Simulation summary

tetragonal AlCuBaSi2 (I-4m2) was studied in PBEsol, where its density of states within about 0.4 eV of the Fermi energy equals 0.260 states/eV per atom.
Within vdW-DF2, hexagonal RhRu3 (P63/mmc) is found to have a density of states within about 0.4 eV of the Fermi energy of 0.963 states/eV per atom.
TiAl3-type Pd3In (I4/mmm) was studied in HSE06, where its density of states within about 0.4 eV of the Fermi energy equals 0.290 states/eV per atom.
monoclinic Pd4W3HfSi4 (Pm) was studied in PBEsol, where its density of states within about 0.4 eV of the Fermi energy equals 0.484 states/eV per atom.